## mullite-type BiMn2O5
r2SCAN+U and HSE06 results
static k value: 25.5